Calculated properties

According to RPBE//r2SCAN+rVV10, the reaction PH3(g) → PH2* + H* (dissociative adsorption) at the two atoms of one dimer (bare Si and bare Si) on clean Si(001)-2×1, strained by +3.0% in its plane (2.51 nm² cell) (remark: r2SCAN+rVV10 missed its lab check on barriers) has an activation barrier from the adsorbed state of 0.60 eV, a transition-state energy relative to the separated reactants of -0.14 eV and a barrier for the reverse reaction of 1.70 eV.

According to optB88-vdW//r2SCAN+rVV10, the reaction EtOH → C2H5O* + H* (by C-H scission, with the H going to the surface's N; EtOH = ethanol) on bare TiN(100) (1.16 nm² cell) (remark: r2SCAN+rVV10 missed its lab check on barriers) has an Ea from the adsorbed state of 1.32 eV and a transition-state energy relative to the separated reactants of 0.45 eV.

According to r2SCAN+rVV10, the reaction C3H9Si* + H2 → C3H10Si + H* at a full inhibitor layer of hexamethyldisilazane (bound by SiMe3(NHSiMe3) + H* → SiC3H9* + SiC3H11N; 2.7 per nm²) on amorphous Al2O3 film surface with an areal OH density of 7.2/nm² (surface cell area 1.11 nm²) (remark: this method missed its lab check on layers' densities and losses; one patch of a glass that a learned potential made; the slab has a lower form) has an Ea from the adsorbed state of 2.19 eV, a transition-state energy relative to the separated reactants of 2.14 eV, an E(adsorbed products) − E(separated reactants) of 1.06 eV, a reaction energy between isolated reactants and isolated products of 1.42 eV and a gaseous product desorption energy of 0.36 eV.

At the RPBE//r2SCAN+rVV10 level, the reaction Ge2H6(g) → Ge2H5* + H* (dissociative adsorption) at two bonded surface atoms (bare Ge and bare Ge) on otherwise H-covered Ge(110) (1.36 nm² cell) (remark: r2SCAN+rVV10 missed its lab check on barriers) shows an activation barrier from the adsorbed state of 0.76 eV, a transition-state energy relative to the separated reactants of 0.97 eV, a barrier for the reverse reaction of 1.79 eV and an overall barrier height, largest energy difference between any state and a later, higher one of 0.97 eV.